Within r²SCAN+rVV10, Rh<sub>2</sub>GeS<sub>5</sub> (space group C2, #5) is found to have a calculated smallest direct gap of 0.92 eV. Within DFT-r2SCAN, Cs<sub>3</sub>Ba<sub>2</sub>Be<sub>3</sub>F<sub>13</sub> (space group P6<sub>3</sub>/m, #176) is found to have a mean atomic volume of 17 Å³/atom. an YMoO<sub>3</sub>(121) slab (space group Pnma, #62) was studied in r²SCAN+U, where its ionization potential equals 4.4 eV. Within DFT-r2SCAN, Y<sub>2</sub>Zn<sub>2</sub>O<sub>5</sub> (space group C2/c, #15) is found to have a calculated smallest direct gap of 3.14 eV. Tb<sub>2</sub>Ru<sub>2</sub>O<sub>7</sub> (space group Fd-3m, #227) was studied in DFT-r2SCAN (remark: 4f moments left out; the magnetic order is undecided), where its max. atomic moment equals 1.18 μB and its saturation magnetisation μ_0M_s equals 0.00 T. FeOBr (space group P3m1, #156) was studied in r²SCAN+U+rVV10, where its density ρ equals 5.03 g/cm³ and its energy relative to competing phases equals 250 meV atom⁻¹. Within r²SCAN+U, Ba8Mn3Os4WO24 (space group Pm-3m) is found to have a mean atomic volume of 14 Å³/atom. LiScGeS<sub>4</sub> (space group P4<sub>1</sub>22, #91) was studied in G0W0 with the Bethe-Salpeter equation (from r²SCAN), where its calculated optical gap E<sub>opt</sub> from G_0W_0 plus the Bethe-Salpeter equation equals 2.19 eV, its lowest G₀W₀-BSE excitation energy at Q = 0 equals 2.22 eV and its calculated electron–hole binding energy counted in the optical gap E<sub>opt</sub> equals 0.21 eV. Within DFT-r2SCAN, a ZrFe<sub>3</sub>Co<sub>8</sub>Al<sub>4</sub>(114) slab (space group P4/mmm, #123) is found to have a work function of 4.6 eV. Within r²SCAN+rVV10, Mg2(CH2O2N)(BO3) (space group C2) is found to have a bulk modulus K of 39 GPa. ScTa<sub>3</sub> (space group Pm, #6) was studied in DFT-r2SCAN, where its mean atomic volume equals 19 Å³/atom. Ti<sub>4</sub>Mn<sub>6</sub>AlGe (space group P-3m1, #164) was studied in DFT-r2SCAN (remark: the magnetic order is undecided), where its net magnetization equals 0.0 μB/atom. Y<sub>2</sub>Mn<sub>2</sub>O<sub>3</sub>S<sub>2</sub> (space group I4/mmm, #139) was studied in DFT-r2SCAN, where its mean atomic volume equals 16 Å³/atom. Within r²SCAN+rVV10, Zn2GaSbN4 (space group Pna21) is found to have a calculated E<sub>g</sub> of 1.0 eV. Within DFT-HSE06, Ba<sub>2</sub>CeZrO<sub>6</sub> (space group R-3, #148) is found to have a calculated smallest direct gap of 4.27 eV. ScInHfS<sub>5</sub> (space group Cm, #8) was studied in r²SCAN+rVV10, where its mean atomic volume equals 22 Å³/atom.